Calculated properties

Formula & System & Functional & Remark & Shortest bond from adsorbate H to surface Hf [Å] & Largest change in Si-H bond length on adsorption [Å] \\
\hline
SiH4 adsorbed on amorphous HfO2 with 6.7 OH per nm² & coverage 0.84 per nm², intact & r2SCAN+rVV10 & one small patch, and a learned potential made the glass & 2.63 & 0.009 \\